DFT results

| Compound | Case | Functional | Remark | Result |
|---|---|---|---|---|
| hydroxylated (0001) surface of α-Al2O3 with a bridging OH density of 15.3 nm⁻² | Ga atom (bonded to 3 F, and to O of the surface) of intact adsorbed GaF3, coverage 0.73 per nm² | r²SCAN ΔSCF on r²SCAN+rVV10 geometries | its lab check passed, but had no case like this; its calibration, in a metal, may not carry over | Ga 2p3/2 core ionization energy (relative to the vacuum level of the surface with no adsorbate, calibrated using one experimental peak) 1123.11 eV |
| β-Si3N4(0001) with 6.0 NH2 and 6.0 NH per nm² | Ga atom (bonded to 3 C, and to N of the surface) of intact adsorbed GaEt3, coverage 0.67 per nm² | r²SCAN ΔSCF on r²SCAN+rVV10 geometries | its lab check passed, but had no case like this; its calibration, in a metal, may not carry over | Ga 2p3/2 core ionization energy (relative to the vacuum level of the surface with no adsorbate, calibrated using one experimental peak) 1119.83 eV |
| bare β-Ga2O3(010) | surface Ga atom (bonded to 3 O, and to O of the adsorbate; 0.1 Å below the adsorbate-free surface's top heavy atom) beside reacted hexafluoroacetylacetone (enol) (split into C5HF6O2 (on Ga and O) and H (on O)), coverage 0.73 per nm² | r²SCAN ΔSCF on r²SCAN+rVV10 geometries | its lab check passed, but had no case like this; the surface is metastable, as it has a lower form; its calibration, in a metal, may not carry over; other products may be lower | Ga 2p3/2 core ionization energy (relative to the vacuum level of the surface with no adsorbate, calibrated using one experimental peak) 1123.44 eV |
| TiSi2(001) (Strukturbericht C54, clean surface) | Ga atom (bonded to 3 C, and to Si and Ti of the surface) of intact adsorbed GaEt3, coverage 0.64 per nm² | PBEsol ΔSCF on r²SCAN+rVV10 geometries | its lab check passed, but had no case like this; the thin slab distorts; the surface is metastable, as it has a lower form; its calibration, in a metal, may not carry over; at best metastable, as a reacted form is lower | binding energy E_b of the gallium 2p3/2 level with respect to the Fermi energy after calibration to one experimental line 1116.07 eV |
| gaseous trimethylgallium (GaMe3) | Ga atom (bonded to 3 C), isolated molecule | PBEsol ΔSCF on r²SCAN+rVV10 geometries | its lab check passed, but lacked some of these elements; its calibration, in a metal, may not carry over | Ga 2p3/2 core-electron binding energy (CEBE) relative to vacuum after calibration to a single measured line 1123.07 eV |
| HfO2(-111) (monoclinic, hydroxylated, 2.3 terminal OH nm⁻² + 2.3 bridging OH nm⁻²) | Ga atom (bonded to 3 C, and to O of the surface) of intact adsorbed GaEt3, coverage 0.76 per nm² | PBEsol ΔSCF on r²SCAN+rVV10 geometries | its lab check passed, but had no case like this; its calibration, in a metal, may not carry over | Ga 2p3/2 core ionization energy (relative to the vacuum level of the surface with no adsorbate, calibrated using one experimental peak) 1120.84 eV |
| bare a-InGaZnO4 surface | surface Ga atom (bonded to 4 O, and to N of the adsorbate; 2.0 Å below the adsorbate-free surface's top heavy atom) beside intact adsorbed Sn(NMe2)4, coverage 0.86 per nm² | HSE06 ΔSCF on r²SCAN+rVV10 geometries | its lab check passed, but had no case like this; one small patch, and a learned potential made the glass; its calibration, in a metal, may not carry over | Ga 2p3/2 core ionization energy (relative to the vacuum level of the surface with no adsorbate, calibrated using one experimental peak) 1123.33 eV |
| clean NiAl(110) | Ga atom (bonded to 3 Cl, and to Ni of the surface) of intact adsorbed GaCl3, coverage 1.08 per nm² | RPBE ΔSCF on r²SCAN+rVV10 geometries | its lab check passed, but had no case like this; its calibration, in a metal, may not carry over; at best metastable, as a reacted form is lower | binding energy E_b of the gallium 2p3/2 level with respect to the Fermi energy after calibration to one experimental line 1117.05 eV |
| H/Si(100)-(2×1) (1 ML, one H per dimer atom) | Ga atom (in C2H6Ga; bonded to 2 C, and to Si of the surface) of the adsorbed product of the step Si-H* + GaMe3 → Si-GaMe2* + CH4, coverage 0.85 per nm² | r²SCAN ΔSCF on r²SCAN+rVV10 geometries | its lab check passed, but had no case like this; its calibration, in a metal, may not carry over; the product may have lower forms | Ga 2p3/2 core ionization energy (relative to the vacuum level of the surface with no adsorbate, calibrated using one experimental peak) 1121.81 eV |
| Ru(0001)-(2×2) with 0.25 ML of O in hcp sites | Ga atom (bonded to 3 C, and to O of the surface) of intact adsorbed GaMe3, coverage 0.99 per nm² | r²SCAN ΔSCF on r²SCAN+rVV10 geometries | its lab check passed, but had no case like this; its calibration, in a metal, may not carry over; at best metastable, as a reacted form is lower | binding energy E_b of the gallium 2p3/2 level with respect to the Fermi energy after calibration to one experimental line 1115.96 eV |
| clean InP(110) | Ga atom (in C2H6Ga; bonded to 2 C, and to P of the surface) of reacted GaMe3 (split into C2H6Ga (on P) and CH3 (on In)), coverage 0.68 per nm² | r²SCAN ΔSCF on r²SCAN+rVV10 geometries | its lab check passed, but had no case like this; its calibration, in a metal, may not carry over; other products may be lower | Ga 2p3/2 core ionization energy (relative to the vacuum level of the surface with no adsorbate, calibrated using one experimental peak) 1122.43 eV |
| clean (111) surface of copper | Ga atom (in ClGa; bonded to Cl, and to 3 Cu of the surface) of reacted GaCl3 (split into ClGa (on Cu) and 2 × Cl (on Cu)), coverage 1.14 per nm² | RPBE ΔSCF on r²SCAN+rVV10 geometries | its lab check passed, but had no case like this; its calibration, in a metal, may not carry over; other products may be lower | binding energy E_b of the gallium 2p3/2 level with respect to the Fermi energy after calibration to one experimental line 1116.88 eV |
| clean GaAs(110) | surface Ga atom (bonded to 3 As, and to N of the adsorbate; 0.2 Å below the adsorbate-free surface's top heavy atom) beside intact adsorbed SiMe3(NMe2), coverage 0.74 per nm² | PBEsol ΔSCF on r²SCAN+rVV10 geometries | its lab check passed, but had no case like this; its calibration, in a metal, may not carry over | Ga 2p3/2 core ionization energy (relative to the vacuum level of the surface with no adsorbate, calibrated using one experimental peak) 1121.75 eV |
| clean GaP(110) | - | r²SCAN ΔSCF on r²SCAN+rVV10 geometries | its calibration, in a metal, may not carry over | Ga 2p3/2 core-level binding energy of an interior atom about 4 Å below the surface (relative to vacuum, calibrated against one experimental peak) 1122.05 eV |
| clean GaN(10-10) | surface Ga atom (bonded to 3 N, and to Cl of the adsorbate; 0.1 Å below the adsorbate-free surface's top heavy atom; one of 2 alike) beside the adsorbed product of the step MoO2Cl2 → MoO2Cl* + Cl*, coverage 1.01 per nm² | HSE06 ΔSCF on r²SCAN+rVV10 geometries | its lab check passed, but had no case like this; its calibration, in a metal, may not carry over; the product may have lower forms | Ga 2p3/2 core ionization energy (relative to the vacuum level of the surface with no adsorbate, calibrated using one experimental peak) 1121.84 eV |
| gaseous triisopropylgallium (Ga(iPr)3) | Ga atom (bonded to 3 C), isolated molecule | HSE06 ΔSCF on r²SCAN+rVV10 geometries | its lab check passed, but lacked some of these elements; its calibration, in a metal, may not carry over | Ga 2p3/2 core-electron binding energy (CEBE) relative to vacuum after calibration to a single measured line 1122.53 eV |
| TiN(111), with a full layer of O in the places of the next N, and H on one O in three | Ga atom (bonded to 3 C, and to O of the surface) of intact adsorbed GaEt3, coverage 1.08 per nm² | RPBE ΔSCF on r²SCAN+rVV10 geometries | its lab check passed, but had no case like this; an idealized termination; its calibration, in a metal, may not carry over; the hole is probably overscreened in this small cell | binding energy E_b of the gallium 2p3/2 level with respect to the Fermi energy after calibration to one experimental line 1116.55 eV |
| clean (111) surface of iridium | Ga atom (in Cl2Ga; bonded to 2 Cl, and to 2 Ir of the surface) of reacted GaCl3 (split into Cl2Ga (on Ir) and Cl (on Ir)), coverage 0.98 per nm² | PBEsol ΔSCF on r²SCAN+rVV10 geometries | its lab check passed, but had no case like this; its calibration, in a metal, may not carry over; other products may be lower | binding energy E_b of the gallium 2p3/2 level with respect to the Fermi energy after calibration to one experimental line 1116.45 eV |
| clean AlN(10-10) | Ga atom (in CH3Ga; bonded to C, and to 2 N and Al of the surface) of reacted GaMe3 (split into CH3Ga (on Al and N) and 2 × CH3 (on Al)), coverage 1.08 per nm² | PBEsol ΔSCF on r²SCAN+rVV10 geometries | its lab check passed, but had no case like this; its calibration, in a metal, may not carry over; other products may be lower | Ga 2p3/2 core ionization energy (relative to the vacuum level of the surface with no adsorbate, calibrated using one experimental peak) 1122.82 eV |
| clean (010)-oriented NiSi surface (Pnma convention, b shorter than a and c) | Ga atom (bonded to 3 C, and to 2 Ni of the surface) of intact adsorbed GaEt3, coverage 0.89 per nm² | PBEsol ΔSCF on r²SCAN+rVV10 geometries | its lab check passed, but had no case like this; the thin slab distorts; the surface is metastable, as it has a lower form; partly dissociated, with a bond stretched by over 18%; its calibration, in a metal, may not carry over; at best metastable, as a reacted form is lower | binding energy E_b of the gallium 2p3/2 level with respect to the Fermi energy after calibration to one experimental line 1116.13 eV |
| clean (110) surface of molybdenum | Ga atom (bonded to 3 C, and to 3 Mo of the surface) of intact adsorbed GaEt3, coverage 0.89 per nm² | r²SCAN ΔSCF on r²SCAN+rVV10 geometries | its lab check passed, but had no case like this; its calibration, in a metal, may not carry over; at best metastable, as a reacted form is lower | binding energy E_b of the gallium 2p3/2 level with respect to the Fermi energy after calibration to one experimental line 1116.01 eV |
| gaseous gallium tribromide (GaBr3) | Ga atom (bonded to 3 Br), isolated molecule | HSE06 ΔSCF on r²SCAN+rVV10 geometries | its lab check passed, but lacked some of these elements; its calibration, in a metal, may not carry over | Ga 2p3/2 core-electron binding energy (CEBE) relative to vacuum after calibration to a single measured line 1125.84 eV |
| clean In0.5Ga0.5As(110) | surface Ga atom (bonded to 3 As; 0.8 Å below the surface's top heavy atom; one of 3 alike) | r²SCAN ΔSCF on r²SCAN+rVV10 geometries | its lab check passed, but had no case like this; the alloy is an ordered stand-in; its calibration, in a metal, may not carry over | Ga 2p3/2 core-electron binding energy (CEBE) relative to vacuum after calibration to a single measured line 1121.99 eV |
| gaseous gallium monochloride (GaCl) | Ga atom (bonded to Cl), isolated molecule | PBEsol ΔSCF on r²SCAN+rVV10 geometries | its lab check passed, but lacked some of these elements; its calibration, in a metal, may not carry over | Ga 2p3/2 core-electron binding energy (CEBE) relative to vacuum after calibration to a single measured line 1125.31 eV |